Calculated properties

We ran r²SCAN ΔSCF on r²SCAN+rVV10 geometries on a surface O atom (bonded to 2 Al, and to O of the adsorbate; level with the adsorbate-free surface's top heavy atom) beside adsorbed atomic O on clean a-Al$_2$O$_3$ slab (coverage = 0.90/nm2) (remark: one small patch, and a learned potential made the glass) and found that its O 1s XPS shift due to initial-state effects, measured from the substrate's own peak is 1.11 eV.